Calculated properties

[PET-OMAD-S (machine-learned potential)] rhombohedral CuAl₄ [R3̄m, No. 166], (101̄1) face, slab thickness = 12.1 Å: surface energy γ = 1.04 J/m^2
[HSEsol] hexagonal Pd₆Sb₂P [P6̄2m, No. 189], (101̄0) face, slab thickness = 6.0 Å (remark: doubtful: it includes the strain energy of another functional's geometry): surface energy γ = 0.97 J/m^2
[PBEsol] tetragonal Ca₂AuGa [P4/mmm, No. 123], (110) face, slab thickness = 7.6 Å: mean nearest-neighbour (NN) spacing = 3.053 Å, geometric slab thickness excluding atomic radii = 5.200 Å, minimum interatomic distance = 2.932 Å
[PBEsol] monoclinic CaLa₃Fe₄O₁₂ [Pm, No. 6], neutral lanthanum on the iron site (LaFe) (site 2 of 2), supercell size: 40 atoms: DOS near EF (about ±0.4 eV) = 0.390 states/eV per atom, DOS spin polarization near EF = -77.56 %, net spin magnetic moment per cell = 20.71 μ_B, largest local spin magnetic moment μ_spin = 3.300 μ_B